Simulation summary

DFT-r2SCAN run on SrBeSi [P6₃/mmc, #194] finished: net spin moment = 0.00 μ_B/atom
DFT-r2SCAN run on Bi₄NiPd₈Te₆ [P3m1, #156] finished: net spin moment = 0.00 μ_B/atom
DFT-PBEsol run on RaIrGa₄ [Pmma, #51] finished: net spin moment = 0.00 μ_B/atom
DFT-r2SCAN run on ThOs2P2 [C2/c] finished: net spin moment = 0.00 μ_B/atom
DFT-r2SCAN run on Ba₄V₂O₈Te [R3̄m, #166] finished: net spin moment = 0.00 μ_B/atom
r2SCAN+rVV10 run on Cu₂HgGeTe₂Se₂ [C2, #5] finished: net spin moment = 0.00 μ_B/atom
DFT-r2SCAN run on C15 LaAl₂ finished: net spin moment = 0.00 μ_B/atom
DFT-r2SCAN run on InSnF5 [P2/c] finished: net spin moment = 0.00 μ_B/atom